Compound & Space group & Case & Method & Remark & Result \\
\hline
TiPtNiZn & #119 & Ta on the Ti site ($\mathrm{Ta_{Ti}}$), sublattice concentration 1/8 & optB88-vdW & doubtful: it includes the strain energy of another functional's geometry & substitution energy 1.02 eV \\
Au$_3$Zn$_5$Cu$_3$ & #8 & - & DFT (r2SCAN) & - & volume per atom 14.1 Å^3/atom \\
(100)-oriented Nb$_2$CoSi$_2$ surface & #12 & 8.4 Å thin film & hybrid DFT (HSE06) & - & WF 3.97 eV \\
Sc3CoIn2 & P4/mmm & (110) surface, 6.7 Å film & DFT (PBEsol) & - & total magnetic moment per atom 0.00 μB/atom \\